DFT results

## orthorhombic Ti$_2$ON$_2$ (Cmc2$_1$, #36)
r2SCAN+rVV10 results
incompressibility: 77 GPa

## Fe2Be3B (R-3m)
DFT-r2SCAN results
maximum local magnetic moment: 2.43 Bohr magnetons
μ$_{0M}$: 1.09 T
absolute DOS spin polarization at E$_F$: 39 %
energy of the lowest non-ferromagnetic order relative to the ferromagnetic state: 114 meV per magnetic atom

## tetragonal Cs$_2$K$_2$Au (P4/mmm, #123)
DFT-r2SCAN results
G-modulus: 3 GPa
Young modulus: 7 GPa

## Cd4BeTe5 (I-4)
DFT-r2SCAN results
ion-clamped dielectric constant (r²SCAN): 7.47

## cubic YCu$_6$O$_8$I (Fm-3m, #225)
DFT-r2SCAN results
Wulff shape elongation: 1
flatness of the crystal's equilibrium form: 1
area-weighted mean surface energy from the Wulff construction: 0.797 J/m2
E$_{form}$ (5 nm NP): -1.137 eV atom⁻¹

## monoclinic Sn$_4$TeS$_3$ (Pm, #6)
DFT-HSE06 results
calculated band gap: 0.74 eV

## cubic cyanogen (Pa-3, #205)
DFT-HSE06 results
calculated minimum direct energy gap: 6.43 eV

## tetragonal Mo$_8$Cr (I4/mmm, #139)
DFT-r2SCAN results
G-modulus: 124 GPa
Young modulus: 318 GPa

## orthorhombic YZr$_3$N$_4$ (Cmmm, #65)
DFT-r2SCAN results
G-modulus: 160 GPa
Young modulus: 392 GPa

## rhombohedral InGeTe (R-3m, #166), (0001) face
the study of adsorption in HSE06+D4 (starting from r2SCAN+rVV10's structures) results
HSE06-D4 E$_{ad}$ of O: 2.56 eV
HSE06-D4 E$_{ad}$ of S: 1.59 eV
difference in adsorption energies ΔE$_{ads}$(O) − ΔE$_{ads}$(S) from D4-corrected HSE06: 0.971 eV

## HfTi2C3 (Immm)
DFT-PBEsol results
ΔH$_f$: -0.89 eV atom⁻¹

## trigonal RbAg$_2$SbS$_4$ (P3$_2$21, #154)
DD-RSH-CAM with spin-orbit coupling results
calculated band gap: 2.38 eV